Simulation summary

an O vacancy with added H near the interface of amorphous Al2O3 on ZnO(11-20), 0.5 Å into the ZnO from interface 1 | DFT-r2SCAN (remark: one site in one model; the passivant doesn't stay bonded at the defect; its depth differs with its charge; the same calculation in HSE06 missed its lab check) | +3/+1 trap level above the ZnO valence band edge: 1.02 eV